{"compound": "CuV8O20", "space_group": "P-1", "method": "PBEsol+DMFT at 600 K, paramagnetic", "mass enhancement by DMFT": 1.36, "electronic heat capacity coefficient γ by DMFT, per formula unit [mJ/(mol K²)]": 46.3, "largest instantaneous local moment along one axis by DMFT [μB]": 1.52, "paramagnet's largest lasting local moment along one axis by DMFT [μB]": 0.36, "paramagnet's gap by DMFT [eV]": 0.0}
{"compound": "Ca2TiVN4", "space_group": "P4mm", "method": "PBEsol+DMFT at 600 K, paramagnetic", "mass enhancement by DMFT": 2.85, "electronic heat capacity coefficient γ by DMFT, per formula unit [mJ/(mol K²)]": 24.2, "largest instantaneous local moment along one axis by DMFT [μB]": 1.68, "paramagnet's largest lasting local moment along one axis by DMFT [μB]": 0.75, "paramagnet's gap by DMFT [eV]": 0.0}
{"compound": "CoNi2", "space_group": "Pnma", "system": "double counting: fixed, kelvin: 600", "method": "PBEsol+DMFT at 600 K with a fixed double counting, paramagnetic", "mass enhancement by DMFT": 2.20, "electronic heat capacity coefficient γ by DMFT, per formula unit [mJ/(mol K²)]": 55.9, "paramagnet's largest lasting local moment along one axis by DMFT [μB]": 1.00, "largest instantaneous local moment along one axis by DMFT [μB]": 1.68}
{"compound": "Nb3N2", "space_group": "R-3c", "method": "r2SCAN+DMFT at 600 K, paramagnetic", "mass enhancement by DMFT": 1.09, "electronic heat capacity coefficient γ by DMFT, per formula unit [mJ/(mol K²)]": 6.2, "largest instantaneous local moment along one axis by DMFT [μB]": 1.64, "paramagnet's largest lasting local moment along one axis by DMFT [μB]": 0.05, "paramagnet's gap by DMFT [eV]": 0.0}
{"compound": "Nb5N6", "space_group": "P6_3/mcm", "method": "PBEsol+DMFT at 600 K, paramagnetic", "mass enhancement by DMFT": 1.10, "electronic heat capacity coefficient γ by DMFT, per formula unit [mJ/(mol K²)]": 11.8, "largest instantaneous local moment along one axis by DMFT [μB]": 1.57, "paramagnet's largest lasting local moment along one axis by DMFT [μB]": 0.10, "paramagnet's gap by DMFT [eV]": 0.0}
{"compound": "BaMoO3", "space_group": "Pn-3", "method": "PBEsol+DMFT at 600 K, paramagnetic", "mass enhancement by DMFT": 1.49, "electronic heat capacity coefficient γ by DMFT, per formula unit [mJ/(mol K²)]": 15.0, "largest instantaneous local moment along one axis by DMFT [μB]": 1.65, "paramagnet's largest lasting local moment along one axis by DMFT [μB]": 0.44, "paramagnet's gap by DMFT [eV]": 0.0}
{"compound": "Ti4CN3", "space_group": "Pm-3m", "method": "PBEsol+DMFT at 600 K, paramagnetic", "mass enhancement by DMFT": 1.20, "electronic heat capacity coefficient γ by DMFT, per formula unit [mJ/(mol K²)]": 7.9, "largest instantaneous local moment along one axis by DMFT [μB]": 1.44, "paramagnet's largest lasting local moment along one axis by DMFT [μB]": 0.10, "paramagnet's gap by DMFT [eV]": 0.0}